HfFeIrGa (space group F-43m) was studied in PBEsol, where its formation energy equals -0.63 eV/atom.
Within PET-OMAD-S (machine-learned potential), Ti4CdAu (space group P4/mmm) (1 + 1 superlattice) is found to have a shear modulus (Hill average) of 34.96 GPa, a Young's modulus (Hill average) of 94.55 GPa, a Poisson's ratio (Hill average) of 0.352, a longitudinal speed of sound in a polycrystal of 4.335 km/s, a transverse speed of sound in a polycrystal of 2.070 km/s and an elastic Debye temperature of 269.6 K.
CaYPd4Si2P2 (space group Pmn21) (2 + 2 superlattice) was studied in SevenNet-l3i5 (machine-learned potential), where its shear modulus (Hill average) equals 37.51 GPa, its Young's modulus (Hill average) equals 102.3 GPa, its Poisson's ratio (Hill average) equals 0.363, its longitudinal speed of sound in a polycrystal equals 5.180 km/s, its transverse speed of sound in a polycrystal equals 2.399 km/s and its elastic Debye temperature equals 312.0 K.
Mo2AsP (space group Pmm2) (superlattice, 3/3 stacking) was studied in MACE-MPA-0 (machine-learned potential), where its volume equals 15.1 Å³/atom.
AgLaPd2Al2 (space group P-3m1) was studied in HSE06, where its volume equals 19.5 Å³/atom.
VFe (space group Pm-3m) was studied in PBEsol+DMFT, where its theoretical band gap equals 0.00 eV.
RuGe (space group Pm-3m) was studied in r2SCAN, where its formation energy equals -0.22 eV/atom.
Ta2VMn (space group P4/mmm) was studied in RPA@r²SCAN, where its formation energy equals -0.12 eV/atom.
Within LDA (VWN), Sc2GaS (space group P6_3/mmc) is found to have a theoretical band gap of 0.00 eV.
HfTiI5Br (space group Cm) (superlattice, 1/1 stacking) was studied in HSE06+D3(BJ) (remark: doubtful), where its net magnetic moment equals 0.25 μB/atom.
RuSiTe4 (space group P2_1/c) (superlattice, 1/1 stacking) was studied in r2SCAN, where its volume equals 25.1 Å³/atom.
Within PBEsol, PbMgSeTe (space group P6_3mc) is found to have a volume of 31.3 Å³/atom.
Within HSE06+D3, a 2D sheet of GeP (bilayer, parallel stacking, P above subsurface P) is found to have a theoretical band gap of 1.52 eV.
Li2LaYCu4P4 (space group P-3m1) (2 + 2 superlattice) was studied in PBEsol, where its density of states within about 0.4 eV of the Fermi level equals 0.108 states/eV per atom.
Within r2SCAN, TaZn3 (space group P-6m2) is found to have a density of states within about 0.4 eV of the Fermi level of 0.477 states/eV per atom.
Cu2InAlS2TeSe (space group P1) (superlattice, 1/1 stacking) was studied in r2SCAN, where its mean distance from Te to its 4 nearest neighbours equals 2.628 Å.